First-principles data

[PBE+D3(BJ)] Sb2BiClI2 [Pmc2_1]: mean atomic volume = 34.1 Å³ per atom
[optB88-vdW] WMo3Te8 [Pmm2]: hole conductivity effective mass (directional harmonic mean) = 1.377 mₑ
[CHGNet 0.3.0 (machine-learned potential)] bcc Pt: total energy with respect to the face-centered cubic phase = 63.85 meV/atom
[LDA] YPtMg [P-62m]: calculated electronic band gap = 0.00 eV